Computed values

KTlPb2Br6 (R3, #146) by PBEsol -> elastic Debye temperature 98.67 K
Ba2F5 (Ibam, #72) by PBEsol -> elastic Debye temperature 288.2 K
FrCsAg2Te2 (P-3m1, #164) by PBEsol -> elastic Debye temperature 153.3 K
CaPbSeO6 (P312, #149) by LDA -> elastic Debye temperature 414.6 K
In2AlNAs2 (P3m1, #156) by PBEsol -> elastic Debye temperature 284.0 K
TiW3CN3 (Amm2, #38) by PBEsol -> elastic Debye temperature 656.6 K
Hf3Al4B2 (R32, #155) by PET-OMat-S (machine-learned potential) -> elastic Debye temperature 402.8 K
In3GaP3Bi (Pmm2) by PBEsol -> elastic Debye temperature 238.9 K
Rb2SeSO5 (P1, #1) by PBEsol -> elastic Debye temperature 170.7 K
ZrNbV2N4 (Pmm2, #25) by PBEsol -> elastic Debye temperature 776.5 K
Ta2VN3 (Cm, #8) by PBEsol -> elastic Debye temperature 680.2 K
K2TeSe3 (Cc, #9) by PBEsol -> elastic Debye temperature 143.3 K
NbIr3 (R-3m) by r2SCAN -> elastic Debye temperature 464.8 K
Zr4Mo4Al3Ga (Amm2, #38) by r2SCAN -> elastic Debye temperature 349.4 K
Ga6AsSb5 (Pmm2) by PBEsol -> elastic Debye temperature 258.3 K
CsCaLaI6 (P312) by LDA (remark: doubtful: it relaxed to a cell whose proportions differ from the given one's by over 8%) -> elastic Debye temperature 83.94 K
BaPdO3 (P6_322, #182) by PBEsol -> elastic Debye temperature 319.3 K
VPd2Au (P4/mmm, #123) by rev-vdW-DF2 -> elastic Debye temperature 293.4 K
Ba2ZnGa (P4/mmm, #123) by PBEsol -> elastic Debye temperature 192.7 K
Cd2BiSbO6 (R-3) by PBEsol -> elastic Debye temperature 361.5 K
Ca4BiSeSI (I-4m2, #119) by PET-OMAD-S (machine-learned potential) -> elastic Debye temperature 262.7 K
Ag3Si (Cmmm, #65) by BEEF-vdW -> elastic Debye temperature 194.3 K
PbAl2S4 (I422, #97) by HISS -> elastic Debye temperature 288.5 K
Hf2VSi2Ge (Cmmm, #65) by PBEsol -> elastic Debye temperature 278.3 K